Computed values

DD-PBE0 on HSE06 geometries predicts that a zinc–zinc defect pair (Zn$_{Si}$–Zn$_{Si}$) in silicon (charge +1, spin 1/2, about C2h symmetry, nucleus: Si with 4 Si at 2.35 to 2.36 Å, 3.82 Å from the atom with the most spin, mean of 2 alike) (remark: probably depends on the cell's size; sensitive to the k-mesh) has a net unpaired spin inside the atomic Voronoi polyhedron of 0.014 electrons. DD-PBE0 on HSE06 geometries predicts that a boron dopant on a silicon site in quartz (silica) in #154 (charge 0, spin 1/2, about C1 symmetry, nucleus: Si with 4 O at 1.61 to 1.62 Å, 4.18 Å from the atom with the most spin) has a net unpaired spin inside the atomic Voronoi polyhedron of 0.000 electrons. DFT-HSE06 gives a chromium dopant on a gallium site in gallium nitride (charge 0, spin 3/2, about C1 symmetry, nucleus: Cr with 4 N at 1.95 to 1.99 Å, part of the defect and with the most spin) a net unpaired spin inside the atomic Voronoi polyhedron of 2.819 electrons, a site-projected net spin of s character (PAW sphere) of 0.028 electrons, a local p-channel spin population (PAW-sphere projection) of 0.036 electrons and an atomic d spin population ρ$_{d}$ (PAW sphere) of 2.721 electrons. r²SCAN on HSE06 geometries gives a phosphorus–vacancy defect pair (P$_{C}$–V$_{C}$) in 4H-silicon carbide (4H polytype, charge 0, spin 1/2, on the hexagonal site of C and the quasi-cubic site of C, about Cs symmetry, nucleus: Si with 4 C at 1.88 to 1.90 Å, 3.11 Å from the atom with the most spin, mean of 2 alike) (remark: this charge is never the stable one) a net unpaired spin inside the atomic Voronoi polyhedron of 0.014 electrons.